Computed values

DFT-r2SCAN run on ordered Hf0.5Zr0.5O2 [Pc], strontium-for-hafnium substitution paired with hydrogen at an interstitial site, polar orthorhombic phase, Hf and Zr in alternate (001) planes, charge -3, C1 symmetry, local vibrational mode: the 3rd highest of 3 finished: change in harmonic wavenumber upon deuteration at the defect's H site = -292.0 cm-1, harmonic H/D frequency ratio with the defect's H replaced by D = 1.350
DFT-r2SCAN run on zinc oxide (ZnO), zinc vacancy paired with hydrogen at an interstitial site, charge -1, Cs symmetry, local vibrational mode: the 3rd highest of 5 found about its light atoms, a bend or wag of H across its bond to O (remark: further local modes may be missing) finished: change in harmonic wavenumber upon deuteration at the defect's H site = -219.5 cm-1, harmonic H/D frequency ratio with the defect's H replaced by D = 1.335, harmonic wavenumber shift Δν for ¹⁸O-for-¹⁶O substitution at one oxygen atom 0.98 Å from the defect's hydrogen = -3.4 cm-1